First-principles data

Calculations on In on Ga's site next to a vacancy of Ga in wurtzite GaN in P63mc (charge -2, spin 1/2, about Cs symmetry, nucleus: Ga with 4 N at 1.90 to 1.97 Å, 1.9 Å from the atom with the most spin, mean of 2 alike) with HSE06 hybrid DFT (remark: the isotropic part lacks core polarization) yield an isotropic hyperfine parameter a(⁶⁹Ga) of -93.9 MHz and a ⁶⁹Ga anisotropic hyperfine parameter b (A∥ = a + 2b) of 0.98 MHz.